{"formula": "ErAl₂", "sg": "Fd3̄m, #227", "case": "under biaxial strain of +2.4% in the (001) plane, other dimensions fixed", "xc": "DFT-PBEsol", "mean nearest-neighbour distance [angstrom]": 2.933, "shortest Er–neighbor distance in the first coordination shell [angstrom]": 3.237, "longest Er bond length in the first coordination shell [angstrom]": 3.420}
{"formula": "C₁₄H₄S₁₂", "sg": "P1̄, #2", "case": "uniaxially strained by +2% along [010]", "xc": "HSE06+D3", "longest C bond length in the first coordination shell [angstrom]": 1.348, "mean lateral strain ε_lat [%]": -0.379}